Computed values

| Compound | Space group | Method | Result |
|---|---|---|---|
| rhombohedral O6 Sc3 V1 | R-3 | r²SCAN+U | lowest optical vibration 150 cm⁻¹ |
| monoclinic Ge1 Se3 Si1 | C2/m | r²SCAN+D4 | lowest optical vibration 31 cm⁻¹; highest vibration at Γ, with the longitudinal shift 497 cm⁻¹; total width of the hyperbolic ranges 118.3 cm⁻¹; lowest polar vibration 65 cm⁻¹ |
| monoclinic gadolinium molybdate | - | r²SCAN+U+rVV10 | lowest optical vibration 47 cm⁻¹ |
| Li3Ta4O12 | P1 | DFT (r2SCAN) | lowest optical vibration 97 cm⁻¹ |